Calculated properties

[r²SCAN] Pd7Au3Zn2 [Fmmm, orthorhombic], substitutional mercury impurity at the zinc site (Hg(Zn)), site fraction 1/6: density of states within about 0.4 eV of the Fermi level = 0.667 states/eV per atom
[PET-OMAD-S (machine-learned potential)] Ta4Mo2Zn3Ga [Amm2, orthorhombic]: elastic Debye temperature = 348.1 K